ωB97M-V/SMD//B3LYP-D4 with no outer waters gives [Bi(NH3)3(H2O)3]3+ (solvent: water) (roughly octahedral, singlet) a Wiberg bond order from Bi to ammonia of 0.49, a lowest Wiberg bond order from Bi to water of 0.18 and a highest Wiberg bond order from Bi to water of 0.19.